PBE0-D3(BJ)//ωB97X-D3(BJ) run on entrance-channel complex of the gas-phase RhF6 + SiH3N(CH3)2 → Rh(N(CH3)2)F5 + SiH3F exchange reaction, S = 3/2 (remark: not checked against measurements) finished: H_rel (298 K, separated reactants as zero) = -229.4 kJ/mol
LAK on r2SCAN geometries run on rutile GeO2 (P42/mnm) containing 1.5×10²¹ cm⁻³ substitutional Ce on Ge sites (4.17% site fraction), neutral dopants repeated periodically, r2SCAN lattice constants of the undoped host, site symmetry mmm (D2h), SOC neglected (remark: not checked against measurements; another form is close in energy, and other methods may prefer it) finished: computed mean energy of the lowest Ce f level in the gap (above the valence band edge) = 2.68 eV, computed bottom of the lowest Ce f level in the gap (above the valence band edge) = 2.68 eV, computed top of the lowest Ce f level in the gap (above the valence band edge) = 2.68 eV, filling of the lowest Ce f level in the gap = 0.0 %, share on Ce of the lowest Ce f level in the gap = 99 %
LAK on r2SCAN geometries run on P4̅m2 InAlP2 with C at 6.8×10²⁰ cm⁻³ on 3.12% of P sites, atomically ordered alloy, neutral dopants on a regular lattice, r2SCAN cell of the dopant-free crystal, SOC off (remark: not checked against measurements) finished: root-mean-square matrix element for hole scattering by dopants, multiplied by the cell volume, at wavevector transfer 0.55 Å⁻¹ and 0.19 eV from the band edge = 30 eV Å³
r2SCAN on HSE06 geometries run on m-HfO2, Sn_Hf–S_O pair, charge +1, spin 1/2, on the O site with 3 Hf at a mean 2.08 Å, about C1 symmetry, nucleus: Hf with 6 O at 2.06 to 2.18 Å and 1 S at 2.48 Å, 2.48 Å from the atom with the most spin (remark: this charge is never the stable one; the isotropic part lacks core polarization) finished: ¹⁷⁷Hf isotropic hyperfine parameter a_iso = -12.4 MHz, axial part (A∥ − A_iso)/2 of the ¹⁷⁷Hf hyperfine tensor = -0.75 MHz